First-principles data

AlP (space group F-43m) doped with 7.6×10²⁰ cm⁻³ Si occupying 3.12% of the Al sublattice, non-SOC calculation, ordered array of neutral impurities, host at its undoped r2SCAN lattice constants by HSE06 on r²SCAN geometries (remark: this method missed its lab check) => EF − EV 2.586 eV, electron effective mass from the plasma frequency 0.421 m₀, bare free-carrier plasmon energy 1.58 eV
InGaZnO4 (space group R3m) with 6.25% Nb substitution on the In sublattice (7.7×10²⁰ cm⁻³), layered host with Ga and Zn in separate planes, neutral periodic dopants, undoped r2SCAN lattice kept, Wyckoff site symmetry 3m, no SOC by LAK on r²SCAN geometries (remark: the same calculation in HSE06 missed its lab check; another form is close in energy, and other methods may prefer it) => EF − EV 2.963 eV, energy upshift ΔE of the fundamental absorption edge 0.993 eV, electron effective mass from the plasma frequency 0.407 m₀, bare free-carrier plasmon energy 1.61 eV
In2O3:I (Ia-3, [I] = 4.8×10²⁰ cm⁻³, 1.04% of O sites), non-SOC calculation, ordered array of neutral impurities, host at its undoped r2SCAN lattice constants by DFT (r2SCAN) (remark: the same calculation in HSE06 missed its lab check) => EF − EV 2.514 eV, energy upshift ΔE of the fundamental absorption edge 0.876 eV, electron effective mass from the plasma frequency 0.331 m₀, bare free-carrier plasmon energy 1.41 eV
AlAs (space group F-43m) doped with 3.4×10²⁰ cm⁻³ Se occupying 1.56% of the As sublattice, non-SOC calculation, ordered array of neutral impurities, host at its undoped r2SCAN lattice constants by TASK on r²SCAN geometries (remark: the same calculation in HSE06 missed its lab check) => EF − EV 2.651 eV, electron effective mass from the plasma frequency 0.359 m₀, bare free-carrier plasmon energy 1.14 eV